Computed values

| Crystal | Space group | Functional | Result |
|---|---|---|---|
| Y3AuC | Pnma, no. 62 | DFT (r2SCAN) | nearest-neighbour bond length d(Y–C) 2.40 Å; nearest-neighbour bond length d(Y–Au) 2.98 Å |
| HfMnSi | P-62m, no. 189 | DFT (r2SCAN) | nearest-neighbour bond length d(Mn–Si) 2.47 Å; nearest-neighbour bond length d(Hf–Si) 2.73 Å |
| Zr3TaZn8 | R3m, no. 160 | DFT (r2SCAN) | shortest Zn–Zn distance 2.53 Å; nearest-neighbour bond length d(Zr–Zn) 2.95 Å; nearest-neighbour bond length d(Ta–Zn) 2.97 Å |
| SrFeCr2O8 | C2/m, no. 12 | r2SCAN+U | nearest-neighbour bond length d(Cr–O) 1.62 Å; nearest-neighbour bond length d(Fe–O) 2.02 Å; nearest-neighbour bond length d(Sr–O) 2.59 Å |